Calculated properties

When an individual molybdenum atom adsorbed on the (110) surface of tantalum under an equibiaxial compressive strain of 1.5% is calculated with RPBE (remark: not checked against measurements), the activation energy for adatom hopping along the easiest direction is 0.567 eV.